In2Ga2SeTe3 (R3m) (-3.6% (0001) biaxial strain, out-of-plane dimension fixed) was studied in DFT (r2SCAN) (remark: doubtful), where its density of states within about 0.2 eV of the Fermi level equals 0.344 states/eV per atom and its energy relative to the unstrained cell equals 23.88 meV/atom.
SrNbO3 (P63mc) (at 15 GPa) was studied in WC (remark: doubtful: the k-mesh, or the interpolation on it, may be too coarse), where its density of states within about 0.2 eV of the Fermi level equals 0.132 states/eV per atom.
Within DFT-PBEsol, In4NPSb2 (R3m) (biaxially strained by -1.5% in the (0001) plane) is found to have a density of states within about 0.2 eV of the Fermi level of 0.200 states/eV per atom, an energy relative to the unstrained cell of 3.691 meV/atom and a mean in-plane stress, positive in tension of -1.365 GPa.
Within r2SCAN+rVV10, ZrSnSe4 (P2/m) (lattice fixed to that of ZrPtSe4) is found to have a density of states within about 0.2 eV of the Fermi level of 0.078 states/eV per atom.
Hf2Mn2N (Cmmm) (on the lattice of Hf2Ti2N) was studied in hybrid DFT (HSE06), where its density of states within about 0.2 eV of the Fermi level equals 0.414 states/eV per atom, its spin polarisation near the Fermi level equals 0.55 % and its largest spin moment on one atom equals 3.879 μB.
Within r2SCAN+rVV10, La3Se4 (R-3m) is found to have a density of states within about 0.2 eV of the Fermi level of 0.320 states/eV per atom, a shear modulus (Hill average) of 13.54 GPa, a Young's modulus (Hill average) of 35.76 GPa, an elastic constant C11 of 76.63 GPa, an elastic constant C12 of 26.35 GPa and an elastic constant C13 of 19.27 GPa.
CoCu4Al5 (C2/m) was studied in DFT (r2SCAN), where its density of states within about 0.2 eV of the Fermi level equals 0.317 states/eV per atom, its shear modulus (Hill average) equals 77.62 GPa, its Young's modulus (Hill average) equals 195.4 GPa, its Poisson's ratio (Hill average) equals 0.259, its longitudinal speed of sound in a polycrystal equals 6.547 km/s and its transverse speed of sound in a polycrystal equals 3.734 km/s.
ordered Mg1.5Hg0.5Au (P4/mmm) was studied in DFT-PBEsol, where its density of states within about 0.2 eV of the Fermi level equals 0.281 states/eV per atom.
Within DFT-PBEsol, KSmSe2 (R-3m) is found to have a density of states within about 0.2 eV of the Fermi level of 2.278 states/eV per atom, a mean Fermi velocity of 0.528 10⁵ m/s, a spin polarisation near the Fermi level of 99.98 % and a largest spin moment on one atom of 5.205 μB.
Sc3O (P6322) (biaxially strained by +1% in the (0001) plane) was studied in DFT (r2SCAN), where its density of states within about 0.2 eV of the Fermi level equals 1.252 states/eV per atom, its energy relative to the unstrained cell equals 1.999 meV/atom and its mean in-plane stress, positive in tension equals 1.861 GPa.
Within WC, GaGe (F-43m) is found to have a density of states within about 0.2 eV of the Fermi level of 0.579 states/eV per atom and a mean Fermi velocity of 7.663 10⁵ m/s.
Within DFT (r2SCAN), MnCo4Pd (P2/m) is found to have a density of states within about 0.2 eV of the Fermi level of 0.644 states/eV per atom, a spin polarisation near the Fermi level of -56.00 % and a largest spin moment on one atom of 3.741 μB.
hexagonal VSi2 (biaxially strained by +1% in the (11-20) plane) was studied in DFT (LDA), where its density of states within about 0.2 eV of the Fermi level equals 0.601 states/eV per atom.
LaHg2Zn (Fm-3m) was studied in DFT (LDA) (remark: doubtful), where its density of states within about 0.2 eV of the Fermi level equals 0.341 states/eV per atom and its mean Fermi velocity equals 10.54 10⁵ m/s.
Within DFT (r2SCAN), V7Ru (I4/mmm) (-3% [001] uniaxial strain) is found to have a density of states within about 0.2 eV of the Fermi level of 1.008 states/eV per atom, an energy relative to the unstrained cell of 8.586 meV/atom and a uniaxial stress, positive in tension of -7.117 GPa.
CrMn2Pd (Fm-3m) was studied in DFT (r2SCAN), where its density of states within about 0.2 eV of the Fermi level equals 0.757 states/eV per atom, its mean Fermi velocity equals 2.561 10⁵ m/s, its spin polarisation near the Fermi level equals -10.76 % and its largest spin moment on one atom equals 4.048 μB.
Within vdW-DF-cx, Ag7Cu (C2/m) is found to have a density of states within about 0.2 eV of the Fermi level of 0.256 states/eV per atom.
ZrPd2PtSi4 (Pm) (lattice fixed to that of ZrPd2NiSi4) was studied in DFT (r2SCAN), where its density of states within about 0.2 eV of the Fermi level equals 0.351 states/eV per atom.
Sc2PSe (Pmmn) (biaxially strained by +0.75% in the (001) plane) was studied in hybrid DFT (HSE06), where its density of states within about 0.2 eV of the Fermi level equals 0.264 states/eV per atom, its energy relative to the unstrained cell equals 1.425 meV/atom and its mean in-plane stress, positive in tension equals 1.515 GPa.
CrRu2 (C2/m) (+2.4% biaxial strain in the (001) plane, other dimensions held) was studied in BLYP, where its density of states within about 0.2 eV of the Fermi level equals 1.099 states/eV per atom.
Sc2InN (R-3m) was studied in DFT (LDA), where its density of states within about 0.2 eV of the Fermi level equals 0.541 states/eV per atom and its mean Fermi velocity equals 4.311 10⁵ m/s.
Within HSE12, HfTiNbSn (P4mm) is found to have a density of states within about 0.2 eV of the Fermi level of 0.397 states/eV per atom, a mean Fermi velocity of 5.703 10⁵ m/s, a shear modulus (Hill average) of 60.81 GPa, a Young's modulus (Hill average) of 158.8 GPa, an elastic constant C11 of 186.6 GPa and an elastic constant C12 of 123.5 GPa.
Within DFT (LDA), RhCo3 (P-6m2) is found to have a density of states within about 0.2 eV of the Fermi level of 1.317 states/eV per atom, a mean Fermi velocity of 2.572 10⁵ m/s, a spin polarisation near the Fermi level of -3.03 % and a largest spin moment on one atom of 1.634 μB.
Within DFT (LDA), Pd5Cu (Cmmm) (biaxially strained by +1.5% in the (001) plane) is found to have a density of states within about 0.2 eV of the Fermi level of 1.399 states/eV per atom.
Within DFT (LDA), Hf4TiBN4 (I4/m) is found to have a density of states within about 0.2 eV of the Fermi level of 0.289 states/eV per atom.
Ta2Ge (I4/mmm) was studied in r2SCAN+SOC, where its density of states within about 0.2 eV of the Fermi level equals 0.401 states/eV per atom and its mean Fermi velocity equals 5.644 10⁵ m/s.
Within r2SCAN+SOC, Ag2AuSb4 (C2/m) (biaxially strained by -0.5% in the (001) plane) is found to have a density of states within about 0.2 eV of the Fermi level of 0.497 states/eV per atom.
W3TaB4 (Amm2) (+3% biaxial strain in the (100) plane, other dimensions held) was studied in DFT-PBEsol, where its density of states within about 0.2 eV of the Fermi level equals 0.349 states/eV per atom, its energy relative to the unstrained cell equals 43.27 meV/atom and its mean in-plane stress, positive in tension equals 20.66 GPa.
Within GAM, Sc4Co2Cu (R-3m) (remark: doubtful: it relaxed to a cell whose proportions differ from the given one's by over 8%) is found to have a density of states within about 0.2 eV of the Fermi level of 1.015 states/eV per atom.
Ta3ZnN (Cmcm) was studied in DFT (r2SCAN), where its density of states within about 0.2 eV of the Fermi level equals 0.347 states/eV per atom.
Within MS0, GeSn6C (R3m) (pressurized to 8 GPa) is found to have a density of states within about 0.2 eV of the Fermi level of 0.305 states/eV per atom.
Ni2Pd2Cu (Cmcm) was studied in DFT-PBEsol, where its density of states within about 0.2 eV of the Fermi level equals 1.361 states/eV per atom, its spin polarisation near the Fermi level equals -68.96 % and its largest spin moment on one atom equals 0.752 μB.